revPBE run on RhCo3 (Cmmm) finished: total magnetic moment per atom = 1.47 μB per atom